DFT results

Calculations on an O atom (neighbours In at 2.06 Å (which has 5 O), In at 2.11 Å (5 O), In at 2.15 Å (5 O)) in amorphous InGaZnO_x (In/Ga/Zn molar ratio 10/1/1) (no defects, quench #5, broadening = 1 eV, energy calibrated to expt. ZnO peak) with LAK with a full core hole on r2SCAN geometries (remark: such values missed their lab check; a learned potential made the glass) yield an oxygen K-edge photoabsorption onset (defined by σ reaching 0.25 Mb) of 530.96 eV, a center of mass of the O K-edge XAS spectrum between 528 and 548 eV of 538.36 eV, a 1st peak energy in O K-XANES (of 2 peaks) of 533.5 eV and a hν at the 2nd of 2 O K-edge absorption maxima of 538.4 eV.

Calculations on an O atom (neighbours Ga at 1.90 Å (which has 4 O), Zn at 2.00 Å (4 O), Zn at 2.08 Å (4 O), In at 2.45 Å (6 O), Zn at 2.50 Å (5 O)) in amorphous In-Ga-Zn oxide (In:Ga:Zn = 2:1:3) (defect-free, quenched sample 4, 1 eV broadening, energy scale calibrated to ZnO's measured peak) with r2SCAN with a full core hole (remark: such values missed their lab check; a learned potential made the glass) yield an oxygen K-edge photoabsorption onset (defined by σ reaching 0.25 Mb) of 532.40 eV, a center of mass of the O K-edge XAS spectrum between 528 and 548 eV of 538.11 eV, a 1st peak energy in O K-XANES (of 2 peaks) of 534.8 eV and a hν at the 2nd of 2 O K-edge absorption maxima of 537.2 eV.

With LAK with a full core hole on r2SCAN geometries, we obtain for an O atom (neighbours Ga at 1.83 Å (which has 4 O), Ga at 1.84 Å (4 O), Zn at 1.97 Å (4 O)) in Ga-Zn-O in the amorphous phase (Ga:Zn at. ratio 1:2) (no defects, quench #2, broadening = 1 eV, energy calibrated to expt. ZnO peak) (remark: such values missed their lab check; a learned potential made the glass) an oxygen K-edge photoabsorption onset (defined by σ reaching 0.25 Mb) of 532.70 eV, a center of mass of the O K-edge XAS spectrum between 528 and 548 eV of 538.91 eV, a 1st peak energy in O K-XANES (of 4 peaks) of 535.5 eV, a hν at the 2nd of 4 O K-edge absorption maxima of 537.1 eV, an O K-edge absorption peak energy (3rd of 4 peaks) of 541.2 eV and an O K-edge XANES peak energy (peak 4 of 4) of 544.8 eV.

Calculations on an O atom (of a hydroxyl; neighbours Zn at 1.97 Å (which has 4 O), Ga at 2.21 Å (5 O), In at 2.25 Å (6 O); H at 0.968 Å; 0.97 Å from the defect) at interstitial H (charge +1; as a hydroxyl; nearest metals Zn at 2.5 Å, Ga at 2.7 Å, In at 2.8 Å, Zn at 2.9 Å and Zn at 3.0 Å) in a-InGaZnO4 (low density, 5.53 g/cc) (1 eV line broadening, absolute energy scale set by the measured peak of ZnO) with r2SCAN with half a core hole (remark: such values missed their lab check; a learned potential made the glass) yield an oxygen K-edge photoabsorption onset (defined by σ reaching 0.25 Mb) of 533.82 eV, a center of mass of the O K-edge XAS spectrum between 528 and 548 eV of 540.14 eV, a 1st peak energy in O K-XANES (of 3 peaks) of 536.2 eV, a hν at the 2nd of 3 O K-edge absorption maxima of 539.2 eV and an O K-edge absorption peak energy (3rd of 3 peaks) of 543.5 eV.

With LAK with a full core hole on r2SCAN geometries, we obtain for a random O atom in amorphous InGaZnO_x (In/Ga/Zn molar ratio 5/1/6) (pristine structure) (remark: such values missed their lab check; a learned potential made the glass) a mean O K-edge leading-edge position at 0.25 Mb for the 10 sites with 3 In and 1 Zn in the first coordination shell (1 eV broadening, calibrated to the experimental ZnO peak position) of 531.57 eV, a ⟨E_onset⟩ of the O K edge (mean of 3 sites coordinated to 4 In, σ_abs = 0.25 Mb, broadening 1 eV, aligned to exp. ZnO peak) of 531.42 eV, a mean O K-edge absorption onset over the 5 sites bonded to 1 In, 1 Ga and 2 Zn (cross-section threshold 0.25 Mb, 1 eV broadening, calibrated to the measured ZnO peak) of 532.17 eV, a mean O K-edge leading-edge position at 0.25 Mb for the 3 sites with 1 In and 2 Zn in the first coordination shell (1 eV broadening, calibrated to the experimental ZnO peak position) of 531.46 eV, a mean O K-edge leading-edge position at 0.25 Mb for the 7 sites with 1 In and 3 Zn in the first coordination shell (1 eV broadening, calibrated to the experimental ZnO peak position) of 531.79 eV and a ⟨E_onset⟩ of the O K edge (mean of 3 sites coordinated to 4 Zn, σ_abs = 0.25 Mb, broadening 1 eV, aligned to exp. ZnO peak) of 532.01 eV.

With r2SCAN with half a core hole, we obtain for an O atom (neighbours Ga at 1.89 Å (which has 4 O), Ga at 1.89 Å (4 O), In at 2.27 Å (5 O), In at 2.47 Å (6 O)) in amorphous In-Ga oxide (In:Ga = 2:1) (defect-free, quenched sample 1, 1 eV broadening, energy scale calibrated to ZnO's measured peak) (remark: such values missed their lab check; a learned potential made the glass) an oxygen K-edge photoabsorption onset (defined by σ reaching 0.25 Mb) of 532.83 eV, a center of mass of the O K-edge XAS spectrum between 528 and 548 eV of 538.50 eV, a 1st peak energy in O K-XANES (of 3 peaks) of 534.8 eV, a hν at the 2nd of 3 O K-edge absorption maxima of 536.7 eV and an O K-edge absorption peak energy (3rd of 3 peaks) of 544.3 eV.

Calculations on the O atom (of those within 4 Å) whose 1s level changes most at an O vacancy (charge +2) in In-Ga-O in the amorphous phase (In:Ga at. ratio 1:5) with LAK with a full core hole on r2SCAN geometries (remark: such values missed their lab check; a learned potential made the glass; some sites aren't minima in HSE06; most sites include a lasting rearrangement of the glass) yield a mean O K-edge leading-edge position at 0.25 Mb for the 4 sites with 2 In and 2 Ga in the first coordination shell (1 eV broadening, calibrated to the experimental ZnO peak position) of 532.47 eV, a mean O K-edge leading-edge position at 0.25 Mb for the 6 sites with 1 In and 2 Ga in the first coordination shell (1 eV broadening, calibrated to the experimental ZnO peak position) of 532.16 eV, an O K-edge XAS centroid (528–548 eV, 1 eV broadening, calibrated to the measured ZnO peak, averaged over 38 sites) of 538.56 eV, a min E_centroid across 38 sites for O K-edge XAS (528–548 eV, 1 eV broadening, calibrated on the measured ZnO peak) of 537.95 eV, a center of gravity of the O K-edge absorption spectrum between 528 and 548 eV (broadened by 1 eV, calibrated against the measured peak of ZnO, highest of 38 sites) of 539.16 eV and an O K-edge centroid scatter (1σ, 38 sites) of 0.25 eV.

Calculations on an O atom (neighbours Zn at 1.97 Å (which has 4 O), Zn at 2.02 Å (4 O), In at 2.15 Å (5 O), In at 2.32 Å (5 O)) in In-Zn-O in the amorphous phase (In:Zn at. ratio 1:1) (no defects, quench #5, broadening = 1 eV, energy calibrated to expt. ZnO peak) with r2SCAN with half a core hole (remark: such values missed their lab check; a learned potential made the glass) yield an oxygen K-edge photoabsorption onset (defined by σ reaching 0.25 Mb) of 531.54 eV, a center of mass of the O K-edge XAS spectrum between 528 and 548 eV of 538.25 eV, a 1st peak energy in O K-XANES (of 4 peaks) of 533.7 eV, a hν at the 2nd of 4 O K-edge absorption maxima of 535.1 eV, an O K-edge absorption peak energy (3rd of 4 peaks) of 537.8 eV and an O K-edge XANES peak energy (peak 4 of 4) of 541.7 eV.

Calculations on an O atom (neighbours Ga at 1.88 Å (which has 3 O), In at 2.07 Å (5 O), In at 2.10 Å (6 O); 2.94 Å from the defect) at an O vacancy (charge 0; the missing O was bonded to 2 In, 1 Ga and 1 Zn; nearest metals Ga at 1.4 Å, In at 2.0 Å, In at 2.2 Å, Zn at 2.6 Å and Ga at 3.2 Å) in amorphous InGaZnO_x (In/Ga/Zn molar ratio 3/1/1) (1 eV line broadening, absolute energy scale set by the measured peak of ZnO) with r2SCAN with half a core hole (remark: such values missed their lab check; a learned potential made the glass; it may ionize in a larger cell) yield an oxygen K-edge photoabsorption onset (defined by σ reaching 0.25 Mb) of 531.18 eV, a center of mass of the O K-edge XAS spectrum between 528 and 548 eV of 538.83 eV, a 1st peak energy in O K-XANES (of 2 peaks) of 532.8 eV and a hν at the 2nd of 2 O K-edge absorption maxima of 539.1 eV.

Calculations on an O atom (of a hydroxyl; neighbours In at 2.14 Å (which has 5 O), In at 2.27 Å (6 O), In at 2.42 Å (6 O); H at 1.015 Å; 1.02 Å from the defect) at interstitial H (charge +1; as a hydroxyl; nearest metals In at 2.5 Å, In at 2.6 Å, In at 2.7 Å, In at 2.8 Å and In at 2.9 Å) in am-In2O3 (1 eV line broadening, absolute energy scale set by the measured peak of ZnO) with LAK with a full core hole on r2SCAN geometries (remark: such values missed their lab check; a learned potential made the glass) yield an oxygen K-edge photoabsorption onset (defined by σ reaching 0.25 Mb) of 533.30 eV, a center of mass of the O K-edge XAS spectrum between 528 and 548 eV of 539.09 eV, a 1st peak energy in O K-XANES (of 2 peaks) of 535.1 eV and a hν at the 2nd of 2 O K-edge absorption maxima of 538.6 eV.

Calculations on an O atom (neighbours Ga at 1.82 Å (which has 4 O), Ga at 1.87 Å (4 O), Ga at 2.06 Å (5 O)) in Ga-Zn-O in the amorphous phase (Ga:Zn at. ratio 5:1) (no defects, quench #3, broadening = 1 eV, energy calibrated to expt. ZnO peak) with LAK with a full core hole on r2SCAN geometries (remark: such values missed their lab check; a learned potential made the glass) yield an oxygen K-edge photoabsorption onset (defined by σ reaching 0.25 Mb) of 532.72 eV, a center of mass of the O K-edge XAS spectrum between 528 and 548 eV of 538.73 eV, a 1st peak energy in O K-XANES (of 2 peaks) of 534.6 eV and a hν at the 2nd of 2 O K-edge absorption maxima of 536.8 eV.

Calculations on an O atom (neighbours Zn at 1.88 Å (which has 4 O), In at 2.02 Å (5 O), In at 2.08 Å (6 O); 3.49 Å from the defect) at an O vacancy (charge +2; the missing O was bonded to 4 In; nearest metals In at 2.3 Å, In at 2.7 Å, In at 2.7 Å, In at 2.9 Å and In at 3.5 Å) in In-Zn-O in the amorphous phase (In:Zn at. ratio 5:1) (1 eV line broadening, absolute energy scale set by the measured peak of ZnO) with r2SCAN with a full core hole (remark: such values missed their lab check; a learned potential made the glass; includes a lasting rearrangement of the glass) yield an oxygen K-edge photoabsorption onset (defined by σ reaching 0.25 Mb) of 531.35 eV, a center of mass of the O K-edge XAS spectrum between 528 and 548 eV of 538.72 eV, a 1st peak energy in O K-XANES (of 5 peaks) of 533.4 eV, a hν at the 2nd of 5 O K-edge absorption maxima of 536.3 eV, an O K-edge absorption peak energy (3rd of 5 peaks) of 537.8 eV and an O K-edge XANES peak energy (peak 4 of 5) of 542.6 eV.